First-principles data

Compound  System  Method  Remark  Average Bader charge per cation in cation layer 1 from each surface, both sides averaged [e]  Average Bader charge per cation in cation layer 2 from each surface, both sides averaged [e]  Average Bader charge per cation in cation layer 3 from each surface, both sides averaged [e]
vacuum-separated HfO2 (100) slab containing 6 cation planes and constructed from the non-centrosymmetric orthorhombic structure (space group Pca2_1)  bare slab, in-plane cell relaxed, areas taken before relaxation, polar axis [001]  r²SCAN+rVV10  not checked against measurements; the film left that phase as it relaxed, and what it became depends on the search  2.60  2.64  2.65